At the r2SCAN+rVV10 level, a sheet of Ge4Te3Se shows an IP of 4.38 eV. At the GGA-PBE level, InAlO3 (indium aluminum oxide) (I4/mcm) (in the LaAlO3 lattice) shows a calculated band gap E_g of 0.42 eV. According to GGA-PBEsol, HgZn2SeTe2 (I-4m2) has a min. optical phonon freq. at Γ (imag. as negative) of 27.06 cm⁻¹. According to LAK, BeTeO4 (I-4) has a conduction-band effective mass of 0.60 m_e. At the GGA-PBE level, Be (P63/mmc) (remark: without LO-TO splitting) shows a top zone-centre optical mode of 697 cm⁻¹. According to PET-OMat-S+D3(BJ) (machine-learned potential), Na2ZnSe2 (sodium zinc selenide) (Ibam) has an E_form of -0.94 eV atom⁻¹. According to GGA-PBEsol, Ag3As (P63/mmc) has a calculated band gap E_g of 0.00 eV. According to HSE, NaNbO3 (sodium niobium oxide) (Pm) has a calculated band gap E_g of 3.35 eV. As measured, NaNbO3 (Pbcm) has a band gap of 3.48 eV. According to LAK, PbZrO3 (lead zirconium oxide) (Amm2) (ε_biax = +1.6% in the (001) plane, all other strains zero) has a conduction-band effective mass of 0.38 m_e. According to RPBE, a 2D sheet of WNbS2Se2 has a density of states N(E) averaged over approximately E_F ± 0.2 eV of 0.520 states/eV per atom. At the GW (G0W0 from PBE) level, InGaSe2 (indium gallium selenide) (P-6m2) shows a calculated band gap E_g of 1.12 eV. According to r²SCAN, HfPtSi (F-43m) has a conduction-band effective mass of 1.11 m_e. At the vdW-DF-cx level, MgPbS2 (magnesium lead sulfide) (Pmmn) (remark: doubtful: it includes the strain energy of another functional's geometry) shows an E_form of -1.07 eV atom⁻¹. At the GGA-PBEsol level, frohbergite (FeTe2) (remark: doubtful: the gap is so narrow that the bands may be crossed or inverted) shows a calculated E_g^dir of 0.595 eV. According to PET-OMat-S (machine-learned potential), the Mn-Fe-Pd-Ni compound MnFePd3Ni3 (P-4m2) (under biaxial strain of -0.5% in the (001) plane) has a strain-induced change in total energy of 0.429 meV per atom and a mean biaxial stress (tension positive) of -1.070 GPa. According to GGA-PBE, 2H-CuScO2 (under biaxial strain of +1.6% in the (0001) plane) has a min. optical phonon freq. at Γ (imag. as negative) of 50.74 cm⁻¹ and a mean clamped-ion dielectric constant of 5.810.